At the r2SCAN level, the 197Au Mössbauer parameters of AuNb2Ta8 in C2/m, monoclinic shows a nuclear quadrupole splitting of Au of 2.58 mm/s, a Vzz at the Au nucleus of 24.2 ×10²¹ V/m² and a ηQ(Au) of 0.16. At the r2SCAN level, the 197Au Mössbauer spectrum of Er5Au2Bi in I4/mcm shows a nuclear quadrupole splitting of Au of -2.20 mm/s, a Vzz at the Au nucleus of -19.6 ×10²¹ V/m² and a ηQ(Au) of 0.59. According to r2SCAN, the 197Au Mössbauer parameters of Ga3Au2Mg2 in C2/m, monoclinic has a nuclear quadrupole splitting of Au of -0.74 mm/s, a Vzz at the Au nucleus of -6.73 ×10²¹ V/m² and a ηQ(Au) of 0.47. At the r2SCAN level, the 197Au Mössbauer parameters of AuRhBa2 in P21/m, monoclinic shows a nuclear quadrupole splitting of Au of 2.86 mm/s, a Vzz at the Au nucleus of 25.6 ×10²¹ V/m² and a ηQ(Au) of 0.56. According to r2SCAN, the 193Ir Mössbauer parameters of Ir2Ru in I4/mmm, tetragonal has a nuclear quadrupole splitting of Ir of 0.30 mm/s, a Vzz at the Ir nucleus of 1.95 ×10²¹ V/m² and a ηQ(Ir) of 0.00. At the r2SCAN+rVV10 level, the 197Au Mössbauer parameters of AuLaSrSe3 in Pnma, orthorhombic shows a nuclear quadrupole splitting of Au of -1.07 mm/s, a Vzz at the Au nucleus of -9.11 ×10²¹ V/m² and a ηQ(Au) of 0.84. At the r2SCAN level, the 193Ir Mössbauer spectrum of CaIrGa2Al2 in Pmma shows a nuclear quadrupole splitting of Ir of 0.22 mm/s, a Vzz at the Ir nucleus of 1.22 ×10²¹ V/m² and a ηQ(Ir) of 0.98. At the r2SCAN level, the 193Ir Mössbauer parameters of CuIr2Rh3 in P4/mmm, tetragonal shows a nuclear quadrupole splitting of Ir of -0.10 mm/s, a Vzz at the Ir nucleus of -0.63 ×10²¹ V/m² and a ηQ(Ir) of 0.00. According to r2SCAN, the 193Ir Mössbauer spectrum of Mg3IrPd2Sn3 in P-62m has a nuclear quadrupole splitting of Ir of 2.40 mm/s, a Vzz at the Ir nucleus of 15.6 ×10²¹ V/m² and a ηQ(Ir) of 0.00. At the r2SCAN level, the 197Au Mössbauer spectrum of Mg5IrAu2 in Pbam shows a nuclear quadrupole splitting of Au of 2.15 mm/s, a Vzz at the Au nucleus of 20.3 ×10²¹ V/m² and a ηQ(Au) of 0.11. According to r2SCAN, the 197Au Mössbauer parameters of Zr4AuC2Bi in P-6m2, hexagonal has a nuclear quadrupole splitting of Au of -3.30 mm/s, a Vzz at the Au nucleus of -31.1 ×10²¹ V/m² and a ηQ(Au) of 0.00. At the r2SCAN level, the 197Au Mössbauer parameters of Ga2AuIrLa in P4/nmm, tetragonal shows a nuclear quadrupole splitting of Au of 0.14 mm/s, a Vzz at the Au nucleus of 1.28 ×10²¹ V/m² and a ηQ(Au) of 0.00.